formula & space group & functional & result \\
\hline
tetragonal TaCu$_2$S$_4$ & P$\bar{4}$2m, #111 & r²SCAN+rVV10 & real part of the relative permittivity at 633 nm 5.7; ε″(633 nm) 2.0 \\
CoIrZnGa & F-43m & r2SCAN & volume per atom 13.0 A^3/atom \\